Simulation summary

H-passivated Si(111) (one H per top Si atom) in which 5.2 H/nm² have been swapped for Br, 1.15 nm² cell by r2SCAN+rVV10 (remark: from a provisional projection) -> mean ICOHP per Br–Si bond, added Br with 1 Si neighbours -6.23 eV, ICOBI-derived mean bond order of Br–Si bonds formed by added Br having 1 Si in the first coordination shell 0.92
initially bare Si0.5Ge0.5(100), with buckled dimers (p(2×2)), after adsorbing 13.1 Br per nm², 1.23 nm² cell by r2SCAN+rVV10 (remark: a rebuilt layer, which a real surface needn't reach; from a provisional projection; one random arrangement of the alloy) -> mean ICOHP per Br–Si bond, added Br with 1 Si neighbours -6.38 eV, ICOBI-derived mean bond order of Br–Si bonds formed by added Br having 1 Si in the first coordination shell 0.92
α-SiO2(0001) (quartz, bare siloxane termination + 3.5 adsorbed HBr per nm²), 1.44 nm² cell by r2SCAN+rVV10 (remark: a rebuilt layer, which a real surface needn't reach; from a provisional projection) -> mean ICOHP per Br–Si bond, added Br with 1 Si neighbours -7.14 eV, ICOBI-derived mean bond order of Br–Si bonds formed by added Br having 1 Si in the first coordination shell 0.90